Computed values

[hybrid DFT (HSE06)] PdPbF6 (R-3m), neutral hydrogen interstitial (H_i), cell size N_atoms = 32 (remark: doubtful: a hybrid seldom loses a moment, so this one has probably kept a false state from its start): computed max. energy gap near E_F = 2.001 eV, computed gap between the highest occupied and lowest unoccupied levels = 0.000 eV, total magnetic moment per cell = 0.000 μB, largest local spin magnetic moment μ_spin = 0.000 μB
[DFT (PBEsol)] Heusler Co2FeSi, iron-site bismuth (Bi_Fe), dopant: Bi, 25%: a = 5.709 Å, ⟨d_NN⟩ (dopant site, 8-fold coordination) = 2.588 Å, change in average atomic volume = 7.947 %
[PBE0-1/3] LuAlB2O6 (R-3), oxygen-site chlorine (Cl_O), site fraction 1/24: computed gap between the highest occupied and lowest unoccupied levels = 4.189 eV, total magnetic moment per cell = 1 μB, largest local spin magnetic moment μ_spin = 0.180 μB
[hybrid DFT (HSE06)] C15 TiCo2 (Fd-3m), Hf substituting for Ti, 1 in 8: density of states within about 0.4 eV of the Fermi energy = 0.893 states/eV per atom
[DFT (PBEsol)] MgYCu2 (Fm-3m), yttrium-site titanium (Ti_Y), site fraction 1/8: substitution energy = 0.35 eV
[DFT (PBEsol)] Ta5Ru3 (P4/mmm), (110) surface, 9.0 Å film: density of states within about 0.2 eV of the Fermi energy = 0.912 states/eV per atom
[DFT (r2SCAN)] double perovskite La2MnNiO6 (P21/c): largest local spin magnetic moment μ_spin = 2.768 μB [expt.: La2MnNiO6 (double perovskite): ordered moment = 3 μB (ceramic, for Mn, neutron diffraction)]
[DFT (r2SCAN)] RbRuF6, (11-20)-oriented slab, with a thickness of about 8 Å: VBM depth below vacuum = 8.52 eV
[DFT (r2SCAN)] CdHg3Se3Te (R3m), neutral selenium vacancy (V_Se), 32-atom cell, chemical potentials of the pure elements: formation energy E_f = 1.50 eV
[r2SCAN+rVV10] Ca3PbMo2O10 (Pmm2) (remark: doubtful: the cell and its end members may not have kept one structure): mixing energy relative to Pb2MoO5 and Ca2MoO5 in the I4mm structure = 1.188 meV atom⁻¹
[hybrid DFT (HSE06)] In2AlP3 (Cmc21): computed direct band gap = 2.084 eV
[hybrid DFT (HSE06)] La4Te3S (R-3m): density of states within about 0.2 eV of the Fermi energy = 0.476 states/eV per atom
[DFT (PBEsol)] Co4PtNi15 (P4/mmm): ΔE_f = 0.00 eV/atom
[r2SCAN+rVV10+SOC] Hf2Al(100) (I4/mcm), 10.1 Å slab: electron work function = 3.34 eV
[DFT (r2SCAN)] YNi4As2 (P42/mnm), neutral nickel-on-arsenic antisite (Ni_As), cell size N_atoms = 28: density of states within about 0.4 eV of the Fermi energy = 0.819 states/eV per atom
[DFT (PBEsol)] MgCdZnSe3 (Imm2), zinc-site iron (Fe_Zn), site fraction 1/5 (remark: doubtful): computed max. energy gap near E_F = 0.848 eV
[PBEsol+D3] Ca3Al2O6 (I4/mmm), oxygen-site phosphorus (P_O) (next to 1 Al), site fraction 1/30 (remark: doubtful: it includes the strain energy of another functional's geometry): substitution energy = 7.39 eV
[DFT (PBEsol)] BaAlGeF(101) (P4/nmm), 3.9 Å slab: VBM depth below vacuum = 3.38 eV
[DFT (PBEsol)] Ni3C (P6322), neutral C interstitial, 24-atom cell: density of states within about 0.4 eV of the Fermi energy = 0.533 states/eV per atom
[DD-RSH-CAM] CaMg5As4 (P-3m1): computed max. energy gap near E_F = 1.628 eV, computed gap between the highest occupied and lowest unoccupied levels = 1.628 eV
[DFT (PBEsol)] NaAg2InCl6 (R3): ΔE_f = -1.01 eV/atom
[DFT (r2SCAN)] MgAgZn2 (I4/mmm): density of states within about 0.4 eV of the Fermi energy = 0.251 states/eV per atom
[DFT (r2SCAN)] La2Ir4GeAs3 (P-4m2), neutral germanium-on-arsenic antisite (Ge_As) (5-fold site), cell size N_atoms = 30: density of states within about 0.4 eV of the Fermi energy = 0.481 states/eV per atom
[DFT (r2SCAN)] Ba5AgZn4 (P4/mmm), (110) surface, 8.5 Å film: electron work function = 2.46 eV
[DFT (PBEsol)] minium (Pb3O4): ΔE_f = -1.06 eV/atom [expt.: formation enthalpy = -734.7 kJ/mol (tetragonal, 298 K)]
[hybrid DFT (HSE06)] Cs3F2Cl(11-20) (P-3m1), 11.0 Å slab: computed electronic band gap = 5.13 eV
[hybrid DFT (HSE06)] BaCu2P4(010) (Fddd), 5.0 Å slab: computed direct band gap = 0.660 eV
[r2SCAN+D3(BJ)-ATM+SOC] MgTaRuIr(110) (F-43m), 19.8 Å slab (remark: doubtful: it includes the strain energy of another functional's geometry): surface energy per unit area = 2.94 J/m^2
[DFT (r2SCAN)] Hf3Cu2Al7 (C2/m), Pd substituting for Cu, 1 in 6: density of states within about 0.4 eV of the Fermi energy = 0.305 states/eV per atom
[SevenNet-0 (machine-learned potential)] Ru5Rh7 (P2/m), neutral ruthenium vacancy (V_Ru) (next to 6 Rh and 6 Ru), supercell of 24 atoms, under ruthenium-rich conditions: formation energy E_f = 1.44 eV
[hybrid DFT (HSE06)] Ca3Pd2Au7 (C2/m), (100) surface, 4.5 Å film: computed electronic band gap = 0.00 eV
[DFT (PBEsol)] Al2PAs (P-6m2): average volume per atom = 16.9 Å^3/atom